According to HSE06 ΔSCF on r2SCAN+rVV10 geometries, an N atom (in C8H21N3Ta; bonded to C and Ta) of the adsorbed product of the step N-Ta(NtBu)(NEt2)2* + NH3 → N-Ta(NtBu)(NH2)(NEt2)* + HNEt2 (earlier: Ta(NtBu)(NEt2)3 binds at N-H and loses NEt2 as HNEt2) on β-Si3N4(0001) surface with 6.0 NH2 and 6.0 NH groups per nm² (coverage 0.67 per nm²) (remark: its lab check passed, but had no case like this; the product may have lower forms) has a N 1s binding energy (referenced to the vacuum level of the adsorbate-free surface, calibrated to one measured line) of 400.92 eV and a XPS chemical shift of N 1s from the substrate component of 0.49 eV.
According to HSE06//r2SCAN+rVV10, the removal of one surface atom as SiCl2(g) on Si(111) with each top Si singly capped by OH, 5.2 OH per nm² of which are replaced by Cl (1.15 nm² cell) (remark: not checked against measurements; an upper bound) has an energy cost of removal at the easiest site found, with any ligands abstracted from the surface of 5.61 eV.
At the RPBE//r2SCAN+rVV10 level, the reaction 1/2 Cl2(g) → Cl(surface) on Cl/Ta(110) with 9.8 Cl atoms nm⁻² adsorbed on the originally clean surface (0.92 nm² cell) (remark: r2SCAN+rVV10 missed its lab check) shows a coverage-averaged reaction energy, 0 → this coverage of -2.51 eV and an average ΔE of reaction over the coverage range from 6.5 per nm² to the present coverage of -1.95 eV.
At the RPBE//rev-vdW-DF2 level, SiH3Cl* dissociation to SiH3* + Cl* on the Ru/Si termination of CsCl-type RuSi(110), Cl-precovered at 7.2 nm⁻² (0.97 nm² cell) (remark: not checked against measurements; the layer rearranges into a higher form than its reference, and a lower one may exist) shows a ΔE of reaction with adsorbates at infinite separation of 0.44 eV.